DFT results

PBE run on HgZnIn4O8 [No. 216] finished: mass per unit volume = 7.171 g/cm³, mean nearest-neighbour distance = 2.165 angstrom, unit-cell parameter a = 9.245 angstrom, average distance from the Hg site to its 4 nearest neighbors = 2.244 angstrom
PBE run on TiO2 [No. 92], under 4.5 GPa finished: mass per unit volume = 3.002 g/cm³, mean nearest-neighbour distance = 1.813 angstrom, minimum distance from Ti to any other atom = 1.813 angstrom; vs experimental value: TiO2 (tetragonal) at ambient pressure: density 4.26 g/cm³ (colourless tetragonal form)
PBE+D3(BJ) run on ordered HfSe1.5Te0.5 [No. 156] finished: mass per unit volume = 7.905 g/cm³, mean nearest-neighbour distance = 2.698 angstrom, unit-cell parameter a = 3.742 angstrom, c-axis lattice parameter = 12.50 angstrom, average distance from the Hf site to its 6 nearest neighbors = 2.718 angstrom
PBE run on EuSnNP [No. 156] finished: mass per unit volume = 5.630 g/cm³, mean nearest-neighbour distance = 2.396 angstrom, unit-cell parameter a = 3.915 angstrom, c-axis lattice parameter = 7.015 angstrom, first-shell ⟨d⟩ at the P site = 2.486 angstrom